* Ag$_{2}$AlTe$_{3}$ (010) surface (space group Cc), 19.9 Å thin film: DFT-LDA workfunction 5.47 eV
* Al5PSb4 (space group R3m), (11-20) surface, 8.5 Å film: HISS CBM depth below vacuum 4.02 eV
* SrCaAuSi3 (space group Fmmm), Pt substituting for Au, 1 in 4: DFT (PBEsol) density of states within about 0.4 eV of the Fermi energy 0.281 states/eV per atom
* ilmenite-type ZnGeO$_{3}$, Cr at the Zn position, substituted fraction x = 1/8: r2SCAN+rVV10 highest spin magnetic moment among all atomic sites 3.222 Bohr magnetons
* Y$_{2}$Sc$_{3}$GaN$_{6}$ (space group C2/m), Zr at the Sc position (site 1 of 2), 8.33% Zr doping: DFT (PBEsol) calculated maximum gap around the Fermi energy 0.254 eV, calculated E$_{LUMO}$ − E$_{HOMO}$ 0.000 eV
* AuAgIn (space group I4mm), neutral Ag-on-Au antisite, 27-atom cell: v2-sregTM density of states within about 0.4 eV of the Fermi energy 0.327 states/eV per atom
* Mg2FeGa3 (space group P63/mmc): HSE06 hybrid DFT net magnetization 0.37 μB per atom
* Sr$_{3}$Zn$_{3}$Ga (space group P-1): rev-vdW-DF2 (remark: doubtful: it includes the strain energy of another functional's geometry) heat of formation -0.30 eV per atom
* Sr2Au6Ge3 (space group P31m), neutral Au vacancy (10-fold site), 33-atom cell: HSE06 hybrid DFT density of states within about 0.4 eV of the Fermi energy 0.356 states/eV per atom
* Ba2Sr2Ca3 (space group P-1), (010) surface, 17.0 Å film: HSE06 hybrid DFT workfunction 2.66 eV
* ScNi$_{2}$Au (space group P4/mmm), neutral vacancy on the Au sublattice, 32 atoms per supercell, pure elements as reference: r2SCAN meta-GGA (remark: doubtful) ΔE$_{f}$ 2.12 eV
* Bi$_{4}$Sb$_{2}$Se$_{9}$ (space group C2/m): rev-vdW-DF2 heat of formation -0.34 eV per atom
* Ti$_{3}$WO$_{8}$ (space group P2): CHGNet 0.3.0 (machine-learned potential) mean atomic volume 11.0 Å^3/atom
* PbSnTe2 (space group Amm2), sheet, 2 layers: rev-vdW-DF2 hole effective mass (harmonic mean over directions) 0.113 m0
* BaAgF5 (space group P-1), O substituting for F (site 2 of 5), 1 in 20: mBEEF calculated E$_{LUMO}$ − E$_{HOMO}$ 1.281 eV
* HfSe (100) surface (space group I4$_{1}$md), 5.3 Å thin film: DFT (PBEsol) calculated energy band gap 0.00 eV